Simulation summary

A (100)-oriented surface of KNOSi (P2₁2₁2₁) was studied in r2SCAN, where its specific surface energy equals 0.87 J m⁻².
Within r2SCAN+rVV10, a (110)-oriented surface of Au₂CuNbSe₄ (P-42m) is found to have a specific surface energy of 0.63 J m⁻².
A (111)-oriented surface of LiO₄SiTi (P4₁22) was studied in r2SCAN, where its specific surface energy equals 1.48 J m⁻².
A (10-11)-oriented surface of CaCu₂MgP₂ (P-3m1) was studied in r2SCAN+rVV10, where its specific surface energy equals 1.12 J m⁻².
A (01-18)-oriented surface of Bi₄CuMg₂NiSm₂ (R3m) (ISPIN = 1) was studied in r2SCAN+rVV10, where its specific surface energy equals 0.88 J m⁻².
A (100)-oriented surface of K₂PdS₁₂Si₅ (P4/n) was studied in r2SCAN, where its specific surface energy equals 0.10 J m⁻².
Within r2SCAN+rVV10, a (102)-oriented surface of ordered Cd₀.₅Zn₀.₅Te (I-42d) is found to have a specific surface energy of 0.40 J m⁻².
Within r2SCAN, a (112)-oriented surface of LiMgMn₂Te₄ (I-4) is found to have a specific surface energy of 0.38 J m⁻².
Within r2SCAN, a (201)-oriented surface of Hf₆N (Pmma) is found to have a specific surface energy of 2.10 J m⁻².
A (160)-oriented surface of ordered AlSb₀.₅As₀.₅ (Pmn2₁) was studied in r2SCAN+rVV10, where its specific surface energy equals 0.74 J m⁻².
A (0001)-oriented surface of B₁₀Hf₇N₂ (P-3m1) was studied in r2SCAN, where its specific surface energy equals 2.78 J m⁻².
A (101)-oriented surface of Al₂Ir₃Li₂Ru₃Sn₃Ta₅ (Imm2) was studied in r2SCAN (remark: may be polar), where its specific surface energy equals 2.27 J m⁻².
A (111)-oriented surface of AuHgPd₂ (P4/mmm) was studied in r2SCAN, where its specific surface energy equals 1.08 J m⁻².
A (112)-oriented surface of BaLaNiO₆Pa (Pc) was studied in r2SCAN+U, where its specific surface energy equals 1.02 J m⁻².
Within r2SCAN, a (10-11)-oriented surface of Al₃CoScZr (P-3m1) is found to have a specific surface energy of 1.84 J m⁻².
The (100) surface of Hg5Ga16Ge3As24 (Pmm2) was studied in r2SCAN, where its specific surface energy equals 0.58 J m⁻².
A (100)-oriented surface of nickel tellurite (Pnma) was studied in r2SCAN+U, where its specific surface energy equals 0.58 J m⁻².
Within r2SCAN, a (310)-oriented surface of GeNaS₃Y₃ (I4₁32) is found to have a specific surface energy of 0.77 J m⁻².
A (201)-oriented surface of titanium dioxide (Cm) was studied in r2SCAN, where its specific surface energy equals 0.39 J m⁻². When TiO2 (rutile, P42/mnm) is measured, the mean surface energy is 2.2 J/m² (anhydrous surface).
A (001)-oriented surface of Mo₄TaV (Cmmm) was studied in r2SCAN, where its specific surface energy equals 3.00 J m⁻².
Within r2SCAN, the (112) surface of NdAlO3 (I4/mcm) is found to have a specific surface energy of 1.76 J m⁻².
Within r2SCAN+rVV10, a (011)-oriented surface of carbon subsulfide (Cmce) is found to have a specific surface energy of 0.13 J m⁻².
Within PBEsol, the (112) surface of Ti2GaAl4Ge (C2/m) is found to have a specific surface energy of 1.51 J m⁻².
A (120)-oriented surface of orthorhombic calcium titanate (Pnma) was studied in r2SCAN, where its specific surface energy equals 1.26 J m⁻².